bcc V, biaxially strained by +2% in the (111) plane by r2SCAN => mean density of states in a window of roughly ±0.2 eV centred on EF 1.611 states/eV per atom, Fermi-surface average of vF 4.197 10⁵ m/s, strain energy 0.026 meV per atom, mean in-plane stress σ∥ (positive = tensile) -0.556 GPa